Calculated properties

When an interstitial Mn atom (Mn$_{i}$) in Sc$_{5}$Zr$_{3}$N$_{8}$ (R$\bar{3}$m) is calculated with r²SCAN, the Mn binding energy (one added atom) is -6.96 eV, the relaxation volume of one Mn interstitial is 16.0 Å³ and the change in total magnetic moment of the cell on adding one Mn atom is 3.48 μB.

We ran r²SCAN on interstitial Mn in Mo2GaC MAX phase (P63/mmc) (remark: with the framework broken) and found that its Mn binding energy (one added atom) is -1.38 eV.

We ran r²SCAN on an interstitial Mn atom (Mn$_{i}$) in ZnBeGe$_{2}$N$_{4}$ (I$\bar{4}$) (remark: with the framework broken) and found that its Mn binding energy (one added atom) is -5.25 eV.

We ran r²SCAN on interstitial Mn in Ca2Pd9As3 (C2/c) (remark: with the framework broken) and found that its Mn binding energy (one added atom) is -0.36 eV.